First-principles data

bare C54-TiSi2(001), surface Si atom (bonded to 2 Si and 4 Ti, and to O of the adsorbate; 0.1 Å below the adsorbate-free surface's top heavy atom) beside reacted SO2 (split into 2 × O (on Si and Ti) and S (on Si and Ti)), coverage 0.64 per nm² by r2SCAN on r2SCAN+rVV10 geometries (remark: the thin slab distorts; the surface is metastable, as it has a lower form; other products may be lower) → net Bader charge of the silicon atom in the ground state 0.19 e, q_Bader(Si) with the core hole (hole charge included) -0.41 e
4H-SiC (space group P63mc), B on C's site next to Cl on C's site, 4H polytype, charge +2, on the C site with 4 Si at 1.88 to 1.90 Å and the C site with 4 Si at 1.89 Å by r2SCAN → atoms-in-molecules (AIM) charge of one silicon atom 1.4 Å from the defect's center 2.47 e, Si Bader charge (mean of 2 atoms, 2.5 Å from defect centre) 2.58 e, Si Bader charge (mean of 2 atoms, 2.7 Å from defect centre) 2.71 e, atoms-in-molecules (AIM) charge of one silicon atom 3.3 Å from the defect's center 2.57 e, C Bader charge (mean of 2 atoms, 3.5 Å from defect centre) -2.72 e, atoms-in-molecules (AIM) charge of one silicon atom 3.7 Å from the defect's center 2.71 e
amorphous Si3N4 surface with F and NH densities of 4.3 and 4.3 nm⁻², respectively, surface Si atom (bonded to 4 N, and to O of the adsorbate; 1.6 Å below the adsorbate-free surface's top heavy atom) beside intact adsorbed MeOH, coverage 0.86 per nm² by r2SCAN on r2SCAN+rVV10 geometries (remark: one small patch, and a learned potential made the glass; the surface is metastable, as it has a lower form) → net Bader charge of the silicon atom in the ground state 3.07 e, q_Bader(Si) with the core hole (hole charge included) 2.92 e
Si0.5Ge0.5(100)-(2×1), with one Cl on each dimer atom, surface Si atom (bonded to Cl and 2 Ge, and to N of the adsorbate; 1.9 Å below the adsorbate-free surface's top heavy atom) beside reacted NF3 (split into FN (on Ge and Si), F (on Si) and F (on Ge)), coverage 0.82 per nm² by r2SCAN on r2SCAN+rVV10 geometries (remark: one random arrangement of the alloy; other products may be lower) → net Bader charge of the silicon atom in the ground state 1.75 e, q_Bader(Si) with the core hole (hole charge included) 1.05 e
hydroxylated monoclinic HfO2(001) surface (7.6 bridging OH/nm²), Si atom (bonded to 4 F, and to O of the surface) of intact adsorbed SiF4, coverage 0.95 per nm² by r2SCAN on r2SCAN+rVV10 geometries → net Bader charge of the silicon atom in the ground state 3.27 e, q_Bader(Si) with the core hole (hole charge included) 3.54 e, adsorbate Bader electron gain in the core-hole state (overstates charge transfer) 0.29
zircon-type hafnium silicate, oxygen divacancy (VO–VO), charge +2, atom: Si with 2 O at 1.61 Å, 1.6 Å from the defect by r2SCAN (remark: the vacancy's electrons may be shared out unevenly) → net Bader charge on Si in the ground state 1.63 e, Si Bader charge variation ΔQ with respect to the perfect lattice -1.56 e
NiSi(010) (clean surface, Pnma indexing, b = shortest axis), surface Si atom (bonded to 4 Ni and Si, and to Zn of the adsorbate; 0.1 Å below the adsorbate-free surface's top heavy atom) beside intact adsorbed ZnEt2, coverage 0.44 per nm² by r2SCAN on r2SCAN+rVV10 geometries (remark: the thin slab distorts; the surface is metastable, as it has a lower form; at best metastable, as a reacted form is lower) → net Bader charge of the silicon atom in the ground state 0.34 e, q_Bader(Si) with the core hole (hole charge included) -0.45 e
uncovered (111) face of copper, Si atom (bonded to O and 3 C) of intact adsorbed SiMe3(OH), coverage 1.14 per nm² by r2SCAN on r2SCAN+rVV10 geometries (remark: the hole is probably overscreened in this small cell) → q_Bader(Si) with the core hole (hole charge included) 2.19 e, adsorbate Bader electron gain in the core-hole state (overstates charge transfer) 0.35